Simulation summary

compound & space group & theory & remark & result \\
\hline
VCo$_5$Cu$_2$ intermetallic & No. 139 & DFT-r2SCAN & doubtful & density of states within about 0.4 eV of the Fermi level 0.774 states/eV per atom; spin polarisation near the Fermi level -55.68 %; largest spin moment on one atom 1.703 μB \\
platinum bismuth selenide (PtBi$_2$Se) & No. 166 & r2SCAN+SOC & - & density of states within about 0.4 eV of the Fermi level 0.492 states/eV per atom \\